DFT results

Formula  Symmetry  Functional  Result  expt.
AgF3  P6322  DFT (r2SCAN)  density 5.06 g cm⁻³  -
ScInSe2  R-3m  DFT (r2SCAN)  density 5.17 g cm⁻³; energy relative to competing phases 40 meV per atom; atomization energy per atom 4.23 eV/atom  -
HgK2O2  I4/mmm  DFT (PBE)  net magnetic moment μ 0.00 μ_B/atom  -
γ-Ge3N4  -  DFT (r2SCAN)  density 6.56 g cm⁻³; energy relative to competing phases 108 meV per atom; atomization energy per atom 4.46 eV/atom  density = 6.57 g/cm³ (γ, spinel)
OsGe2  Fm-3m  DFT (PBE)  net magnetic moment μ 0.00 μ_B/atom  -
PbS3Ta2  P-6m2  r2SCAN+rVV10  mean atomic volume 19.5 A^3/atom  -
Al2SiO2N2  P21/m  DFT (r2SCAN)  mean atomic volume 11.2 A^3/atom  -
CsLaO2  P-3m1  r2SCAN+rVV10  density 5.80 g cm⁻³; energy relative to competing phases 99 meV per atom; atomization energy per atom 5.45 eV/atom  -
Hg2P2Se6  R-3  hybrid DFT (HSE06)  calculated E_g (direct) 1.79 eV  -
Cs2HgI4  P21  DFT (PBE)  density 4.23 g cm⁻³; energy relative to competing phases -9 meV per atom; atomization energy per atom 2.05 eV/atom  -
Ir3Re  Pm-3m  DFT (r2SCAN)  density 22.22 g cm⁻³; energy relative to competing phases 101 meV per atom; atomization energy per atom 7.33 eV/atom; density of states at the Fermi energy 0.94 per eV per atom  -
AuF6Li  R-3  r2SCAN+rVV10  heat of formation -1.66 eV/atom  -